Calculated properties

At the r²SCAN+rVV10 with HSE06 band edges level, P63/mmc Hf(0001) on F-43m InAs(111)A (remark: this method failed a lab check: a barrier's change between two metals on one substrate) shows an n-type Schottky barrier of 0.14 eV and a p-type Schottky barrier of 0.13 eV.
According to r²SCAN+rVV10 with HSE06 band edges, the single-layer PbI₂/Rh(100) interface (remark: the sheet didn't stay whole; this method failed a lab check: a barrier's change between two contacts, against spectra) has an n-type Schottky barrier of 1.171 eV.
According to r²SCAN+rVV10 with HSE06 band edges, the single-layer BiOI/HfN(100) interface (remark: this method failed a lab check: a barrier's change between two contacts, against spectra) has an n-type Schottky barrier of -0.93 eV.
According to r²SCAN+rVV10 with HSE06 band edges, a TaN(101̄0) (P6̄m2)/cubic CsPbBr₃(100) stack (remark: this method failed a lab check: a barrier's change between two metals on one substrate) has an n-type Schottky barrier of 0.77 eV and a p-type Schottky barrier of 0.03 eV.
According to r²SCAN+rVV10 with HSE06 band edges, the single-layer BiOI/Ga(010) interface (remark: this method failed a lab check: a barrier's change between two contacts, against spectra) has an n-type Schottky barrier of -0.366 eV.
At the r²SCAN with HSE06 band edges level, the PtTe₂/AlGaSb₂(001) interface (remark: this method failed its lab check) shows an n-type Schottky barrier of 0.44 eV and a p-type Schottky barrier of 0.41 eV.
According to r²SCAN+rVV10 with HSE06 band edges, a Ni₃C(011̄2)/SnS(100) stack (remark: this method failed a lab check: a barrier's change between two metals on one substrate) has an n-type Schottky barrier of 0.24 eV.
At the r²SCAN+rVV10 with HSE06 band edges level, Pm-3m Sc3InN(100) on P-62m CaAgAs(10-10) (remark: this method failed a lab check: a barrier's change between two metals on one substrate) shows an n-type Schottky barrier of -0.15 eV and a p-type Schottky barrier of 0.21 eV.
At the r²SCAN with HSE06 band edges level, the IrSi/AlGaN₂(0001) interface (remark: this method failed its lab check) shows an n-type Schottky barrier of 0.83 eV.
At the r²SCAN with hybrid band edges level, the a-Sr₀.₈Si₀.₂O₁.₂/4H-SiC heterojunction (remark: a learned potential made the glass; this method failed a lab check: barrier for electrons) shows a conduction-band offset (Sr₀.₈Si₀.₂O₁.₂ minus 4H-SiC) of -0.045 eV.
At the r²SCAN with hybrid band edges level, the a-BaO/SiGe heterojunction (remark: a learned potential made the glass; this method failed its lab check) shows a conduction-band offset (BaO minus SiGe) of 1.132 eV.
At the r²SCAN+rVV10 with HSE06 band edges level, a NbSe₃(001)/Y₃Al₅O₁₂(110) stack (remark: this method failed a lab check: a barrier's change between two metals on one substrate) shows an n-type Schottky barrier of 3.28 eV and a p-type Schottky barrier of 2.96 eV.
At the r²SCAN+rVV10 with HSE06 band edges level, P-3m1 HfTe2(0001) on P4/nmm Bi2OS2(001) (remark: this method failed a lab check: a barrier's change between two metals on one substrate) shows an n-type Schottky barrier of 0.04 eV and a p-type Schottky barrier of 0.62 eV.
According to r²SCAN+rVV10 with HSE06 band edges, the LiAlO₂(100)/Ta(110) interface has an n-type Schottky barrier of 2.17 eV.
At the r²SCAN with HSE06 band edges level, Nb3Os on InGaAs2(110) (remark: this method failed its lab check) shows an n-type Schottky barrier of 0.00 eV.
According to r²SCAN with HSE06 band edges, the Yb₃Ge₅/Ga₂AsP(110) interface (remark: this method failed a lab check: a barrier's change between two contacts on one III–V crystal; this method failed a lab check: a barrier's change between two nitrides or other such compounds on Si or Ge) has an n-type Schottky barrier of 0.76 eV and a p-type Schottky barrier of 1.05 eV.
According to r²SCAN with HSE06 band edges, the Zn/InAs(100) interface (remark: this method failed a lab check: a barrier's change between two contacts on one III–V crystal; this method failed a lab check: a barrier's change between two nitrides or other such compounds on Si or Ge) has an n-type Schottky barrier of -0.40 eV and a p-type Schottky barrier of 0.65 eV.
According to r²SCAN+rVV10 with HSE06 band edges, a HoRh(111)/GeSb₂Te₄(0001) stack (remark: this method failed a lab check: a barrier's change between two metals on one substrate; 4f levels left out) has an n-type Schottky barrier of 0.01 eV and a p-type Schottky barrier of 0.11 eV.
At the r²SCAN with HSE06 band edges level, the Au₂Pb/InAlP₂(001) interface (remark: this method failed its lab check) shows an n-type Schottky barrier of 1.24 eV and a p-type Schottky barrier of 0.99 eV.
According to r²SCAN with hybrid band edges, amorphous AlNbO4 on monolayer WS2 (remark: a learned potential made the glass; this method failed its lab check) has a conduction-band offset (AlNbO₄ minus WS₂) of 0.564 eV.
According to r²SCAN+rVV10 with HSE06 band edges, P63/mcm Ti5Si3(10-10) on C2/c BiVO4(010) (remark: this method failed a lab check: a barrier's change between two metals on one substrate) has an n-type Schottky barrier of 0.22 eV.
At the r²SCAN+rVV10 with HSE06 band edges level, a TaP(001)/Ba₂PCl(101̄4) stack (remark: this method failed a lab check: a barrier's change between two metals on one substrate) shows an n-type Schottky barrier of 0.84 eV and a p-type Schottky barrier of 0.98 eV.
According to r²SCAN+rVV10 with HSE06 band edges, a LaZn₅(101̄0)/CaAgAs(101̄0) stack (remark: this method failed a lab check: a barrier's change between two metals on one substrate) has an n-type Schottky barrier of -0.09 eV and a p-type Schottky barrier of 0.15 eV.
At the r²SCAN+rVV10 with HSE06 band edges level, the single-layer BiOI/IrO₂(110) interface (remark: the sheet didn't stay whole; this method failed a lab check: a barrier's change between two contacts, against spectra) shows an n-type Schottky barrier of -0.068 eV.
According to r²SCAN with hybrid band edges, the a-TiO₁.₇₁N₀.₁₉/GaN heterojunction (remark: a learned potential made the glass; this method failed a lab check: barrier for electrons) has a conduction-band offset (TiO1.71N0.19 minus GaN) of 0.563 eV.
According to r²SCAN+rVV10 with HSE06 band edges, a VNi₃(001)/ZnSb(100) stack (remark: this method failed a lab check: a barrier's change between two metals on one substrate) has an n-type Schottky barrier of 0.29 eV and a p-type Schottky barrier of 0.28 eV.
According to r²SCAN+rVV10 with HSE06 band edges, the α-cristobalite-structured SiO₂(111)/Rh(111) interface has an n-type Schottky barrier of 3.03 eV.
At the r²SCAN+rVV10 with HSE06 band edges level, a Ni₃Ge(111)/PbSe(111) stack (remark: this method failed a lab check: a barrier's change between two metals on one substrate) shows an n-type Schottky barrier of -0.05 eV.
At the r²SCAN+rVV10 with HSE06 band edges level, monolayer Bi2Se3 on PtTe (remark: this method failed a lab check: a barrier's change between two contacts, against spectra) shows an n-type Schottky barrier of -0.571 eV.
At the r²SCAN+rVV10 with HSE06 band edges level, a MoN(101̄0)/BiOF(001) stack (remark: this method failed a lab check: a barrier's change between two metals on one substrate) shows an n-type Schottky barrier of 0.11 eV.
According to r²SCAN+rVV10 with HSE06 band edges, the single-layer Bi₂Te₃/W(110) interface (remark: the sheet didn't stay whole; this method failed a lab check: a barrier's change between two contacts, against spectra) has an n-type Schottky barrier of -0.272 eV and a p-type Schottky barrier of 0.71 eV.
At the r²SCAN+rVV10 with HSE06 band edges level, the single-layer BiOBr/NbS₂ interface (remark: this method failed a lab check: a barrier's change between two contacts, against spectra) shows an n-type Schottky barrier of 1.236 eV.